Simulation summary

| Compound | Space group | Case | Theory | Result |
|---|---|---|---|---|
| TaVS5 | Amm2, No. 38 | in the TaNbS5 lattice | DFT (PBEsol) | mean distance to the nearest neighbour 2.332 Å; mean distance from the V site to its 6 nearest neighbours 2.371 Å |
| Ga3AlP4 | Amm2 | +1.5% biaxial strain in the (001) plane, other dimensions held | DFT (PBEsol) | mean distance to the nearest neighbour 2.380 Å; shortest distance from Al to its first shell of neighbours 2.381 Å; longest distance from Al to its first shell of neighbours 2.384 Å |